Calculated properties

compound & space group & case & functional & remark & result \\
\hline
HfNb2TiO8 & Pm & - & DFT-r2SCAN & - & lattice constant a 6.538 Å; lattice constant b 4.015 Å; lattice constant c 8.355 Å \\
Mn$_2$CoAl & No. 216 & point defect Ag$_\text{Mn}$ (next to 4 Al and 4 Mn), 6.25% Ag doping & DFT-HSE06 & doubtful: the moment doesn't fit the electron count, so bands are partly filled on this k-mesh & calculated gap between filled and empty levels 0.000 eV; net spin moment of the cell 63.74 μB; largest spin moment on one atom 3.819 μB \\
CoB & I41/amd & (110) surface, 6.2 Å film & SOGGA & doubtful: it includes the strain energy of another functional's geometry & surface energy 2.7 J/m² \\
LaYAgCu & F-43m & (110) surface, 5.1 Å film & MS-PBEl & - & work function 2.8 eV \\
NbW4Mo5 & P4/mmm & - & HSEsol & - & density of states within about 0.2 eV of the Fermi level 0.475 states/eV per atom \\
CoPdZn$_2$ & No. 123 & - & DFT-r2SCAN & - & lattice constant a 2.928 Å; lattice constant c 5.907 Å; density 9.707 g/cm³; mean distance to the nearest neighbour 2.508 Å; shortest distance between two atoms 2.470 Å \\
Cr$_2$TiO$_4$ & No. 70 & neutral point defect O$_\text{i}$, 28-atom supercell & r²SCAN+rVV10 & doubtful: it relaxed to a cell whose proportions differ from the given one's by over 8% & net spin moment of the cell 0.000 μB; largest spin moment on one atom 3.098 μB \\
Cs2KIrH6 & Fm-3m & (110) surface, 12.4 Å film & DFT-PBEsol & - & surface energy 0.3 J/m² \\